According to optB86b-vdW, cubic CoHfNiSc in F-43m (+3.38% [001]/[110] shear strain) has a mean density of states in a window of roughly ±0.2 eV centred on E_F of 0.857 states/eV per atom and a Fermi velocity averaged over the Fermi surface of 4.081 10⁵ m/s.
At the MACE-MPA-0 (machine-learned potential) level, Ti3Rh2Cu in P-3m1 shows a lowest optical phonon frequency at Γ (imaginary shown as negative) of -57.34 cm^-1.
According to DFT (LDA), Au8In2SnPbSb4 in Cmmm has a mean density of states in a window of roughly ±0.4 eV centred on E_F of 0.420 states/eV per atom.
At the DFT-PBEsol level, SrMgLa2O5 in Immm shows a volume per atom of 14.8 Å³ per atom.
According to MACE-MPA-0 (machine-learned potential), CaInSn4 in Immm (remark: doubtful: it relaxed to a cell whose proportions differ from the given one's by over 8%) has a lowest optical phonon frequency at Γ (imaginary shown as negative) of 44.17 cm^-1.
According to PET-OMat-S (machine-learned potential), CoSnO3 in R-3 (-1% uniaxial strain along [0001]) has an energy difference ΔE with respect to the unstrained lattice of 0.542 meV/atom and an applied uniaxial stress (σ > 0 for tension) of -1.461 GPa.
According to optPBE-vdW, tetragonal CuIn4Ir3La2 in P-4m2 has a volume per atom of 22.6 Å³ per atom.
At the DFT-r2SCAN level, tetragonal Mn3RhTi4 in P4/mmm ([110] axis strained uniaxially by -4.5%) shows an applied uniaxial stress (σ > 0 for tension) of -8.828 GPa.
At the PET-OMat-S (machine-learned potential) level, PbSi5Ge6 in P3m1 shows a volume per atom of 23.5 Å³ per atom.
According to BLYP, AuHg2GaS4 in I-42m has a volume per atom of 26.2 Å³ per atom.
At the DFT-PBEsol level, rhombohedral Ba2MgN6O6Si6 in R-3 shows a theoretical band gap of 4.16 eV.
According to DFT-HSE06, orthorhombic PtTa3 in Cmmm (at a pressure of 8 GPa) has a theoretical band gap of 0.00 eV. When PtTa3 (A15, Pm-3n) at ambient pressure is measured, the band gap is 0 eV (a metal, no gap).
At the DFT-HSE06 level, monoclinic BiMn2Na3O6 in C2/m (at a pressure of 10 GPa) shows a unit-cell parameter a of 5.612 Å, a b of 9.159 Å, a c-axis lattice parameter of 5.631 Å, a D_calc of 5.965 g/cm^3, an average distance from each atom to its closest neighbor of 2.032 Å and a shortest Na–neighbor distance in the first coordination shell of 2.186 Å.
At the PET-OMat-S (machine-learned potential) level, CaPt2ZnSn in P4/nmm shows a volume per atom of 20.8 Å³ per atom.
According to SevenNet-l3i5+D3(BJ) (machine-learned potential), monoclinic ordered Mg0.8Zn0.2Se0.2Te0.8 in Cm (+2.25% biaxial strain parallel to (001), zero out-of-plane strain) has an energy difference ΔE with respect to the unstrained lattice of 8.401 meV/atom and a half-trace of the in-plane stress tensor (compression negative) of 1.852 GPa.
According to TM, tetragonal CaFeGeO6Sr in P42/mmc has a mean density of states in a window of roughly ±0.4 eV centred on E_F of 0.201 states/eV per atom, a DOS spin polarization near E_F of -5.82 % and a largest atomic spin magnetic moment of 3.218 μ_B.